DFT results

- Sr3Zn2In2 (space group C2/m): r²SCAN interband contribution to ε_2 at 0.5 eV 60, interband contribution to ε_2 at 0.75 eV 30, interband contribution to ε_2 at 1 eV 28, interband contribution to ε_2 at 1.25 eV 24, interband contribution to ε_2 at 1.5 eV 23, interband contribution to ε_2 at 2 eV 9.7